Relaxed structures from a DFT study of In on Si's site next to S on Si's site in Si (Fd-3m)

They can include metastable forms and reference structures, such as a clean host or a free molecule. Learned potentials proposed many of the starting structures, and made any amorphous part.

A periodic cell (InSSi214, net moment 1 μB), relaxed in HSE06:
216
Lattice="16.3327 0 0 0 0 16.3327 0 -16.3327 0" pbc="T T T"
Si 0.68 -15.651 0.681
Si 6.125 -15.646 0.655
Si 3.402 -12.93 0.68
Si 8.848 -12.929 0.679
Si 14.307 -12.914 0.681
Si 0.687 -10.201 0.683
Si 6.123 -10.207 0.681
Si 11.57 -10.209 0.681
Si 3.402 -7.487 0.682
Si 8.848 -7.49 0.679
Si 14.291 -7.486 0.68
Si 0.682 -4.766 0.681
Si 6.106 -4.782 0.691
Si 11.575 -4.763 0.655
Si 3.398 -2.04 0.679
Si 14.292 -2.04 0.679
Si 11.653 -15.568 0.817
S 8.699 -2.19 0.829
Si 4.768 -14.299 2.043
Si 15.656 -14.288 2.046
Si 2.044 -11.568 2.043
Si 7.487 -11.569 2.04
Si 12.933 -11.565 2.046
Si 4.764 -8.846 2.042
Si 10.209 -8.849 2.042
Si 15.653 -8.845 2.043
Si 2.042 -6.124 2.042
Si 7.486 -6.131 2.042
Si 12.923 -6.12 2.043
Si 4.757 -3.403 2.042
Si 15.652 -3.401 2.04
Si 2.039 -0.68 2.042
Si 10.224 -14.241 2.081
Si 10.255 -3.466 2.104
Si 12.98 -0.665 2.081
Si 7.423 -0.634 2.104
Si 3.401 -15.652 3.402
Si 14.326 -15.65 3.439
Si 8.873 -15.647 3.402
Si 0.683 -12.927 3.404
Si 6.128 -12.933 3.399
Si 11.571 -12.895 3.439
Si 3.404 -10.207 3.403
Si 8.846 -10.207 3.404
Si 14.294 -10.205 3.404
Si 0.681 -7.484 3.403
Si 6.122 -7.487 3.405
Si 11.569 -7.488 3.402
Si 3.401 -4.766 3.405
Si 8.836 -4.782 3.421
Si 14.288 -4.76 3.399
Si 6.106 -2.053 3.421
Si 0.682 -2.042 3.405
Si 11.575 -2.016 3.402
Si 2.043 -14.289 4.765
Si 7.485 -14.299 4.759
Si 12.934 -14.287 4.77
Si 4.766 -11.57 4.761
Si 15.653 -11.568 4.765
Si 10.207 -11.548 4.786
Si 2.042 -8.847 4.764
Si 7.485 -8.846 4.763
Si 12.932 -8.846 4.765
Si 4.764 -6.125 4.763
Si 10.215 -6.131 4.77
Si 15.651 -6.123 4.761
Si 2.042 -3.403 4.763
Si 7.486 -3.403 4.77
Si 12.923 -3.404 4.759
Si 4.758 -0.673 4.77
Si 10.212 -0.676 4.775
Si 15.673 -0.681 4.786
Si 6.126 -15.652 6.127
Si 0.69 -15.65 6.136
Si 11.574 -15.647 6.132
Si 3.404 -12.928 6.123
Si 8.847 -12.93 6.125
Si 14.294 -12.928 6.13
Si 0.681 -10.207 6.125
Si 6.125 -10.207 6.123
Si 11.571 -10.199 6.136
Si 3.402 -7.486 6.125
Si 8.845 -7.487 6.126
Si 14.293 -7.485 6.123
Si 0.681 -4.764 6.123
Si 6.122 -4.766 6.126
Si 11.569 -4.763 6.127
Si 3.402 -2.044 6.126
Si 8.848 -2.04 6.129
Si 14.291 -2.041 6.125
Si 4.762 -14.289 7.485
Si 10.207 -14.289 7.489
Si 15.652 -14.291 7.49
Si 2.041 -11.569 7.486
Si 7.484 -11.568 7.484
Si 12.931 -11.569 7.49
Si 4.764 -8.847 7.486
Si 10.207 -8.845 7.483
Si 15.652 -8.847 7.486
Si 2.042 -6.125 7.486
Si 7.485 -6.124 7.485
Si 12.932 -6.126 7.485
Si 4.764 -3.403 7.485
Si 10.209 -3.403 7.488
Si 15.653 -3.405 7.484
Si 2.044 -0.681 7.483
Si 7.485 -0.68 7.488
Si 12.932 -0.681 7.489
Si 8.846 -15.651 8.848
Si 3.392 -15.65 8.837
Si 0.679 -12.929 8.848
Si 6.123 -12.927 8.844
Si 3.402 -10.207 8.846
Si 8.845 -10.201 8.84
Si 14.292 -10.21 8.848
Si 0.681 -7.486 8.846
Si 6.125 -7.484 8.846
Si 11.571 -7.497 8.837
Si 3.404 -4.764 8.846
Si 8.846 -4.766 8.846
Si 14.294 -4.766 8.844
Si 0.687 -2.044 8.84
Si 6.123 -2.043 8.846
Si 11.57 -2.043 8.848
Si 14.291 -15.653 8.85
Si 11.569 -12.931 8.851
Si 2.037 -14.291 10.208
Si 7.482 -14.288 10.204
Si 12.924 -14.298 10.216
Si 4.762 -11.568 10.207
Si 10.205 -11.558 10.197
Si 15.649 -11.572 10.211
Si 12.931 -8.851 10.208
Si 2.041 -8.847 10.208
Si 7.484 -8.845 10.207
Si 4.766 -6.122 10.209
Si 10.207 -6.147 10.187
Si 15.653 -6.127 10.207
Si 2.044 -3.405 10.207
Si 7.487 -3.401 10.208
Si 12.933 -3.407 10.204
Si 4.742 -0.681 10.187
Si 10.208 -0.68 10.207
Si 15.663 -0.683 10.197
Si 6.089 -15.65 11.534
Si 11.571 -4.8 11.534
Si 0.677 -15.653 11.569
Si 11.561 -15.66 11.581
Si 3.397 -12.928 11.566
Si 8.846 -12.914 11.553
Si 14.287 -12.934 11.573
Si 0.679 -10.21 11.568
Si 6.123 -10.205 11.566
Si 11.569 -10.212 11.569
Si 3.404 -7.484 11.567
Si 8.847 -7.486 11.569
Si 14.294 -7.491 11.566
Si 0.683 -4.766 11.566
Si 6.128 -4.76 11.572
Si 3.402 -2.041 11.569
Si 8.848 -2.04 11.568
Si 14.307 -2.042 11.553
Si 4.757 -14.287 12.926
Si 10.187 -14.278 12.917
Si 15.643 -14.297 12.936
Si 2.037 -11.569 12.929
Si 7.482 -11.565 12.927
Si 12.924 -11.578 12.936
Si 15.652 -8.851 12.929
Si 4.762 -8.846 12.928
Si 10.207 -8.85 12.928
Si 2.043 -6.126 12.928
Si 7.485 -6.12 12.938
Si 12.934 -6.131 12.926
Si 4.768 -3.404 12.937
Si 10.224 -3.442 12.88
Si 15.656 -3.407 12.927
Si 2.039 -0.681 12.928
Si 7.446 -0.665 12.88
Si 12.943 -0.701 12.917
Si 8.71 -15.568 14.207
Si 11.653 -2.178 14.207
Si 14.279 -15.66 14.299
Si 3.395 -15.647 14.286
Si 0.677 -12.931 14.291
Si 6.089 -12.895 14.289
Si 11.561 -12.943 14.299
Si 3.392 -10.199 14.289
Si 8.846 -10.209 14.29
Si 14.291 -10.212 14.291
Si 0.69 -7.497 14.289
Si 6.126 -7.488 14.291
Si 11.574 -7.493 14.286
Si 3.401 -4.763 14.291
Si 8.873 -4.763 14.285
Si 14.326 -4.8 14.289
Si 0.68 -2.043 14.29
Si 6.125 -2.016 14.285
Si 7.446 -14.241 15.636
Si 4.758 -6.131 15.645
Si 10.212 -6.136 15.648
Si 7.423 -3.465 15.606
Si 12.98 -3.442 15.636
Si 4.752 -0.676 15.648
In 10.246 -0.643 15.614
Si 2.039 -14.289 15.653
Si 12.943 -14.278 15.673
Si 10.208 -11.568 15.652
Si 15.663 -11.558 15.655
Si 4.742 -11.548 15.653
Si 2.044 -8.845 15.653
Si 7.485 -8.849 15.651
Si 12.932 -8.85 15.653
Si 15.673 -6.147 15.653
Si 2.039 -3.403 15.651
Si 15.653 -0.68 15.652

A periodic cell (InSSi214, charge +1), relaxed in HSE06:
216
Lattice="16.3327 0 0 0 0 16.3327 0 -16.3327 0" pbc="T T T"
Si 11.567 -15.651 0.679
Si 0.681 -15.65 0.679
Si 6.135 -15.65 0.69
Si 3.404 -12.928 0.683
Si 8.848 -12.928 0.679
Si 14.29 -12.929 0.679
Si 0.682 -10.198 0.69
Si 6.126 -10.208 0.68
Si 11.567 -10.209 0.679
Si 3.404 -7.486 0.679
Si 8.847 -7.487 0.68
Si 14.288 -7.497 0.69
Si 0.681 -4.767 0.68
Si 6.125 -4.765 0.679
Si 11.567 -4.765 0.683
Si 3.406 -2.043 0.68
Si 8.837 -2.044 0.69
Si 14.288 -2.042 0.679
Si 4.766 -14.288 2.042
Si 10.207 -14.289 2.039
Si 15.652 -14.289 2.039
Si 2.043 -11.573 2.047
Si 7.486 -11.569 2.041
Si 12.928 -11.568 2.039
Si 4.764 -8.848 2.04
Si 10.207 -8.848 2.041
Si 15.652 -8.842 2.047
Si 2.043 -6.127 2.039
Si 7.487 -6.125 2.04
Si 12.927 -6.127 2.042
Si 4.765 -3.404 2.039
Si 10.211 -3.405 2.047
Si 15.65 -3.405 2.036
Si 2.044 -0.679 2.036
Si 7.481 -0.68 2.047
Si 12.928 -0.681 2.039
Si 3.402 -15.653 3.398
Si 8.837 -15.65 3.392
Si 14.283 -15.644 3.394
Si 0.678 -12.937 3.409
Si 6.125 -12.928 3.403
Si 11.565 -12.926 3.398
Si 3.404 -10.21 3.402
Si 8.847 -10.208 3.401
Si 14.288 -10.198 3.392
Si 0.685 -7.485 3.403
Si 6.128 -7.489 3.399
Si 11.567 -7.486 3.403
Si 3.412 -4.773 3.393
Si 8.849 -4.765 3.402
Si 14.292 -4.764 3.398
Si 0.681 -2.042 3.389
Si 6.124 -2.047 3.403
Si 11.576 -2.039 3.409
Si 15.652 -11.548 4.743
Si 2.045 -3.406 4.74
Si 10.187 -0.68 4.743
Si 15.651 -0.679 4.742
Si 2.049 -14.304 4.775
Si 7.485 -14.288 4.761
Si 12.924 -14.285 4.758
Si 4.763 -11.57 4.764
Si 10.207 -11.568 4.763
Si 2.043 -8.85 4.762
Si 7.487 -8.848 4.763
Si 12.927 -8.847 4.761
Si 4.767 -6.129 4.76
Si 10.209 -6.124 4.764
Si 15.642 -6.132 4.756
Si 7.489 -3.404 4.762
Si 12.943 -3.41 4.775
Si 4.771 -0.671 4.756
Si 0.643 -15.656 6.132
Si 6.129 -15.653 6.125
Si 11.533 -15.649 6.088
Si 3.399 -12.929 6.128
Si 8.844 -12.928 6.123
Si 14.287 -12.894 6.088
Si 0.681 -10.208 6.121
Si 6.125 -10.21 6.123
Si 11.567 -10.206 6.123
Si 3.412 -7.495 6.116
Si 8.849 -7.486 6.123
Si 14.291 -7.49 6.125
Si 0.711 -4.789 6.099
Si 6.134 -4.773 6.116
Si 11.568 -4.76 6.128
Si 3.428 -2.072 6.099
Si 8.847 -2.043 6.121
Si 14.295 -2.004 6.132
Si 15.649 -3.453 7.435
Si 2.092 -0.678 7.435
Si 4.752 -14.304 7.479
Si 10.204 -14.287 7.483
Si 15.635 -14.237 7.45
Si 2.039 -11.568 7.488
Si 7.481 -11.573 7.484
Si 12.926 -11.565 7.483
Si 15.65 -8.853 7.483
Si 4.765 -8.85 7.485
Si 10.211 -8.842 7.484
Si 2.045 -6.149 7.482
Si 7.489 -6.127 7.485
Si 12.943 -6.113 7.479
Si 4.788 -3.406 7.482
Si 10.207 -3.4 7.488
Si 7.492 -0.679 7.483
Si 12.875 -0.663 7.45
Si 14.192 -15.553 8.707
S 0.808 -2.17 8.719
Si 8.848 -15.65 8.846
Si 0.678 -12.925 8.85
Si 6.118 -12.937 8.85
Si 11.547 -12.908 8.847
Si 3.406 -10.208 8.846
Si 8.837 -10.198 8.845
Si 14.288 -10.209 8.846
Si 0.681 -7.499 8.846
Si 6.124 -7.485 8.842
Si 11.576 -7.479 8.85
Si 3.428 -4.789 8.817
Si 8.847 -4.767 8.846
Si 6.138 -2.042 8.846
Si 11.564 -2.039 8.85
Si 3.395 -15.656 8.885
Si 14.295 -4.756 8.885
Si 7.488 -14.289 10.208
Si 12.907 -14.268 10.194
Si 2.077 -14.236 10.225
Si 10.192 -11.554 10.207
Si 15.65 -11.566 10.21
Si 4.785 -11.548 10.208
Si 2.044 -8.853 10.21
Si 7.48 -8.842 10.208
Si 12.928 -8.849 10.208
Si 4.771 -6.132 10.218
Si 10.187 -6.146 10.208
Si 15.651 -6.146 10.209
Si 2.092 -3.453 10.211
Si 7.492 -3.405 10.21
Si 12.875 -3.438 10.225
Si 4.785 -0.679 10.209
Si 10.205 -0.678 10.21
In 15.566 -0.596 10.293
Si 11.576 -15.657 11.564
Si 6.133 -15.644 11.577
Si 3.439 -12.894 11.573
Si 8.848 -12.929 11.57
Si 14.296 -12.937 11.564
Si 0.681 -10.209 11.572
Si 6.135 -10.198 11.572
Si 11.567 -10.209 11.57
Si 3.402 -7.49 11.568
Si 8.837 -7.497 11.572
Si 14.283 -7.494 11.577
Si 0.643 -4.756 11.565
Si 6.129 -4.764 11.568
Si 11.533 -4.8 11.573
Si 3.395 -2.004 11.565
Si 8.848 -2.042 11.572
Si 0.82 -15.553 11.668
Si 14.191 -2.182 11.669
Si 4.769 -14.285 12.936
Si 10.213 -14.295 12.926
Si 2.044 -11.565 12.934
Si 7.489 -11.568 12.932
Si 12.934 -11.574 12.926
Si 4.766 -8.847 12.933
Si 10.207 -8.85 12.932
Si 15.652 -8.849 12.932
Si 2.048 -6.113 12.917
Si 7.485 -6.127 12.933
Si 12.924 -6.13 12.936
Si 4.752 -3.41 12.917
Si 10.204 -3.405 12.934
Si 7.488 -0.681 12.932
Si 15.666 -14.268 12.953
Si 15.635 -3.438 12.985
Si 2.077 -0.663 12.985
Si 12.907 -0.695 12.953
Si 8.848 -15.651 14.293
Si 14.296 -15.657 14.284
Si 3.439 -15.649 14.327
Si 0.68 -12.908 14.313
Si 6.129 -12.926 14.295
Si 11.571 -12.932 14.289
Si 3.404 -10.206 14.293
Si 8.848 -10.209 14.293
Si 14.29 -10.209 14.293
Si 0.678 -7.479 14.284
Si 6.125 -7.486 14.293
Si 11.565 -7.49 14.295
Si 3.399 -4.76 14.292
Si 8.844 -4.765 14.293
Si 14.287 -4.8 14.327
Si 0.678 -2.039 14.296
Si 6.118 -2.039 14.284
Si 11.547 -2.041 14.313
Si 12.934 -14.295 15.647
Si 2.043 -8.842 15.648
Si 7.48 -3.405 15.648
Si 2.044 -14.287 15.656
Si 7.489 -14.289 15.653
Si 4.764 -11.568 15.653
Si 10.209 -11.571 15.651
Si 15.653 -11.554 15.668
Si 7.486 -8.848 15.652
Si 12.928 -8.85 15.653
Si 4.763 -6.124 15.651
Si 10.207 -6.126 15.653
Si 15.652 -6.146 15.673
Si 2.039 -3.4 15.653
Si 12.926 -3.405 15.656
Si 4.785 -0.68 15.673
Si 10.192 -0.681 15.668
Si 15.65 -0.678 15.655

A periodic cell (InSSi214, charge +1), relaxed in HSE06:
216
Lattice="16.3327 0 0 0 0 16.3327 0 -16.3327 0" pbc="T T T"
Si 6.132 -15.656 0.643
Si 11.565 -4.757 0.643
Si 0.679 -15.65 0.681
Si 3.409 -12.937 0.678
Si 8.849 -12.925 0.678
Si 14.312 -12.909 0.68
Si 0.69 -10.199 0.683
Si 6.121 -10.209 0.682
Si 11.571 -10.21 0.681
Si 3.402 -7.486 0.686
Si 8.846 -7.499 0.681
Si 14.284 -7.479 0.678
Si 0.68 -4.768 0.682
Si 6.098 -4.79 0.711
Si 3.389 -2.043 0.681
Si 14.296 -2.039 0.678
Si 11.668 -15.553 0.82
S 8.718 -2.17 0.809
Si 4.775 -14.305 2.049
Si 15.656 -14.288 2.044
Si 2.046 -11.573 2.044
Si 7.488 -11.568 2.039
Si 12.934 -11.566 2.044
Si 4.761 -8.85 2.043
Si 10.209 -8.853 2.044
Si 15.648 -8.842 2.044
Si 2.038 -6.127 2.043
Si 7.482 -6.149 2.045
Si 12.916 -6.113 2.049
Si 4.739 -3.407 2.045
Si 15.653 -3.401 2.039
Si 2.035 -0.679 2.044
Si 10.225 -14.237 2.077
Si 10.21 -3.454 2.092
Si 7.435 -0.678 2.092
Si 12.984 -0.664 2.077
Si 3.398 -15.653 3.403
Si 8.884 -15.656 3.395
Si 14.327 -15.649 3.439
Si 0.682 -12.928 3.404
Si 6.128 -12.93 3.399
Si 11.572 -12.894 3.439
Si 3.402 -10.21 3.404
Si 8.845 -10.209 3.406
Si 14.293 -10.206 3.404
Si 0.678 -7.487 3.404
Si 6.115 -7.496 3.412
Si 11.568 -7.491 3.403
Si 3.393 -4.773 3.412
Si 8.816 -4.79 3.429
Si 14.291 -4.761 3.399
Si 6.098 -2.072 3.429
Si 0.68 -2.043 3.406
Si 11.565 -2.004 3.395
Si 2.041 -14.289 4.766
Si 7.478 -14.305 4.752
Si 12.935 -14.286 4.769
Si 4.764 -11.571 4.764
Si 15.653 -11.568 4.765
Si 10.208 -11.549 4.785
Si 7.484 -8.85 4.766
Si 2.04 -8.849 4.764
Si 12.933 -8.847 4.766
Si 4.759 -6.129 4.768
Si 10.217 -6.133 4.772
Si 15.65 -6.125 4.764
Si 2.038 -3.404 4.766
Si 7.482 -3.407 4.788
Si 12.916 -3.41 4.752
Si 4.755 -0.671 4.772
Si 10.209 -0.68 4.786
Si 15.672 -0.681 4.785
Si 0.69 -15.65 6.136
Si 6.124 -15.653 6.129
Si 11.577 -15.644 6.133
Si 3.402 -12.929 6.125
Si 8.849 -12.937 6.118
Si 14.294 -12.927 6.129
Si 0.68 -10.209 6.126
Si 6.123 -10.21 6.125
Si 11.571 -10.199 6.136
Si 3.399 -7.49 6.128
Si 8.841 -7.486 6.125
Si 14.292 -7.486 6.125
Si 0.678 -4.766 6.125
Si 6.115 -4.773 6.134
Si 11.568 -4.764 6.129
Si 3.402 -2.047 6.125
Si 8.846 -2.043 6.138
Si 14.284 -2.039 6.118
Si 4.761 -14.289 7.486
Si 10.207 -14.29 7.489
Si 15.653 -14.29 7.489
Si 2.04 -11.569 7.487
Si 7.483 -11.573 7.481
Si 12.932 -11.568 7.489
Si 4.763 -8.849 7.487
Si 10.208 -8.842 7.481
Si 15.652 -8.848 7.487
Si 2.04 -6.126 7.487
Si 7.484 -6.127 7.489
Si 12.933 -6.128 7.486
Si 4.761 -3.404 7.489
Si 10.209 -3.405 7.492
Si 15.648 -3.405 7.481
Si 2.046 -0.681 7.481
Si 7.483 -0.679 7.492
Si 12.931 -0.681 7.489
Si 3.391 -15.65 8.838
Si 8.846 -15.65 8.848
Si 14.292 -15.652 8.848
Si 0.679 -12.929 8.848
Si 6.123 -12.928 8.845
Si 11.57 -12.929 8.848
Si 3.401 -10.209 8.847
Si 8.844 -10.199 8.837
Si 14.293 -10.21 8.848
Si 0.68 -7.488 8.847
Si 6.123 -7.487 8.849
Si 11.571 -7.497 8.837
Si 3.402 -4.766 8.849
Si 8.845 -4.768 8.847
Si 14.293 -4.766 8.845
Si 0.69 -2.044 8.837
Si 6.121 -2.043 8.847
Si 11.571 -2.043 8.848
Si 2.038 -14.29 10.207
Si 7.483 -14.288 10.204
Si 12.926 -14.295 10.213
Si 4.762 -11.568 10.207
Si 10.207 -11.554 10.193
Si 15.65 -11.571 10.21
Si 12.932 -8.85 10.207
Si 2.04 -8.848 10.208
Si 7.483 -8.842 10.212
Si 4.764 -6.125 10.209
Si 10.208 -6.146 10.187
Si 15.653 -6.126 10.207
Si 2.046 -3.405 10.212
Si 7.488 -3.401 10.207
Si 12.934 -3.406 10.204
Si 4.742 -0.681 10.187
Si 10.21 -0.679 10.205
Si 15.667 -0.682 10.193
Si 6.088 -15.649 11.533
Si 8.847 -12.909 11.547
Si 11.572 -4.801 11.533
Si 14.312 -2.042 11.547
Si 0.679 -15.652 11.568
Si 11.564 -15.657 11.576
Si 3.398 -12.927 11.565
Si 14.289 -12.933 11.571
Si 0.679 -10.21 11.567
Si 6.123 -10.206 11.567
Si 11.57 -10.21 11.568
Si 3.402 -7.486 11.567
Si 8.849 -7.479 11.576
Si 14.294 -7.491 11.565
Si 0.682 -4.766 11.567
Si 6.128 -4.761 11.569
Si 3.409 -2.039 11.576
Si 8.849 -2.039 11.564
Si 4.758 -14.286 12.924
Si 10.193 -14.269 12.907
Si 15.647 -14.295 12.934
Si 2.038 -11.568 12.928
Si 7.483 -11.566 12.926
Si 12.926 -11.575 12.934
Si 10.207 -8.85 12.928
Si 15.653 -8.85 12.928
Si 4.761 -8.847 12.927
Si 2.041 -6.127 12.927
Si 7.478 -6.113 12.943
Si 12.935 -6.131 12.924
Si 4.775 -3.41 12.943
Si 10.225 -3.439 12.876
Si 15.656 -3.406 12.926
Si 2.039 -0.681 12.928
Si 7.45 -0.664 12.876
Si 12.953 -0.695 12.907
Si 8.707 -15.553 14.192
Si 11.668 -2.182 14.192
Si 14.283 -15.657 14.296
Si 3.394 -15.644 14.283
Si 0.679 -12.929 14.29
Si 6.088 -12.895 14.288
Si 11.564 -12.938 14.296
Si 3.391 -10.199 14.289
Si 8.846 -10.21 14.289
Si 14.292 -10.21 14.29
Si 0.69 -7.497 14.289
Si 6.124 -7.491 14.292
Si 11.577 -7.494 14.283
Si 3.398 -4.764 14.292
Si 8.884 -4.757 14.295
Si 14.327 -4.801 14.288
Si 0.679 -2.043 14.289
Si 6.132 -2.004 14.295
Si 7.45 -14.237 15.635
Si 4.755 -6.133 15.643
Si 7.435 -3.454 15.649
Si 12.984 -3.439 15.635
In 10.293 -0.596 15.567
Si 2.039 -14.29 15.653
Si 12.953 -14.269 15.667
Si 10.21 -11.567 15.65
Si 15.667 -11.554 15.653
Si 4.742 -11.549 15.652
Si 7.483 -8.853 15.65
Si 12.931 -8.85 15.653
Si 2.046 -8.842 15.652
Si 10.209 -6.147 15.651
Si 15.672 -6.146 15.652
Si 2.035 -3.405 15.65
Si 4.742 -0.68 15.651
Si 15.655 -0.679 15.65
